First-principles data

1. NiAs-type TiSe, -2% biaxial strain in the (11-20) plane: HISS lowest zone-center optical phonon frequency (negative if imaginary) 184.2 cm^-1
2. Sr2InTaO6 (Fm-3m, No. 225): PBEsol lowest zone-center optical phonon frequency (negative if imaginary) -175.7 cm^-1
3. Sc3CoAl3Sn2 (P-62m): MACE-MPA-0 (machine-learned potential) lowest zone-center optical phonon frequency (negative if imaginary) 109.0 cm^-1
4. Cs4ZnP2 (R-3m, No. 166), +1.6% biaxial strain in the (0001) plane: PBEsol lowest zone-center optical phonon frequency (negative if imaginary) 30.37 cm^-1
5. TaCo2B2 (I4/mmm, No. 139), -2.25% biaxial strain in the (110) plane, other dimensions held: PBEsol lowest zone-center optical phonon frequency (negative if imaginary) 172.4 cm^-1
6. CsNaLi2Sn2S4 (Cm, No. 8): MACE-MPA-0 (machine-learned potential) lowest zone-center optical phonon frequency (negative if imaginary) 24.02 cm^-1
7. Mg2HgZn2Te5 (R3m, No. 160), at 2 GPa: PBEsol lowest zone-center optical phonon frequency (negative if imaginary) 13.22 cm^-1
8. MgAuIn (F-43m, No. 216): LDA lowest zone-center optical phonon frequency (negative if imaginary) 135.5 cm^-1
9. RuPt5 (C2/m): PET-MAD-S 1.6 (machine-learned potential) lowest zone-center optical phonon frequency (negative if imaginary) 75.31 cm^-1
10. LaCo4Al3 (R-3m), on the lattice of LaPt4Al3: r²SCAN lowest zone-center optical phonon frequency (negative if imaginary) 31.32 cm^-1
11. BaTeBr (Immm, No. 71): optPBE-vdW lowest zone-center optical phonon frequency (negative if imaginary) 12.02 cm^-1
12. ScInS2 (P63/mmc): r²SCAN lowest zone-center optical phonon frequency (negative if imaginary) 30.62 cm^-1